First-principles data

Crystal & System & Theory & Effective number of nearest neighbors of N & Mean bond length of nitrogen atoms [Å] \\
\hline
rock salt GaN with Ca on 4.17% of the cation sites and Ta on 2.08% of the cation sites & stress-free, one quasi-random Ga45Ca2TaN48 cell & r²SCAN+rVV10 & 5.8 & 2.115 \\